Calculated properties

GW (G₀W₀@PBE) gives wurtzite aluminium antimonide ([11-20], [0001] shear strain component = +4.5%) a theoretical band gap Eg of 1.35 eV. Experimentally, unstrained AlSb (sphalerite, F-43m) has a band gap of 1.6 eV (298 K).
GGA-PBEsol gives Nb3TiC3Si in P3m1 a theoretical band gap Eg of 0.00 eV.
LAK predicts that orthorhombic WSi in Cmmm, #65 has a theoretical band gap Eg of 0.00 eV.
HSEsol predicts that zincblende Si0.5Ge0.5 in F-43m, #216 has a theoretical band gap Eg of 1.06 eV. In experiments on Si0.5Ge0.5 (alloy, amorphous), the optical gap is 1.45 eV (film, hydrogenated a-Si,Ge:H, about 50 at.% Ge, glow discharge, Tauc plot).
HSE predicts that cubic AgCu3Br4 in P-43m, #215 has a theoretical band gap Eg of 2.09 eV.
vdW-DF-C09 predicts that alpha-quartz SiO2 in P3221 has a theoretical band gap Eg of 5.75 eV. Measurements on SiO2 (P3221) find a band gap of 9.0 eV (quartz, approximate).
GGA-PBEsol gives ScLuAl2O6 in P-3m1 a theoretical band gap Eg of 3.96 eV.
HSE gives tetragonal TaZr2ScO8 in I-4, #82 a theoretical band gap Eg of 5.17 eV.
HSE predicts that rhombohedral ordered InGa0.5Al0.5O3 in R3, #146 (fixed Sc2GaAlO6 cell) has a theoretical band gap Eg of 4.25 eV.
GW (G₀W₀@PBE) gives orthorhombic GeTiO3 in Amm2, #38 a theoretical band gap Eg of 3.89 eV.
GGA-PBEsol gives B2 CdSc (pressurized to 1 GPa) a theoretical band gap Eg of 0.00 eV.
RPBE gives orthorhombic ScCuCl4 in Cmmm, #65 (pressurized to 6 GPa) a theoretical band gap Eg of 0.88 eV.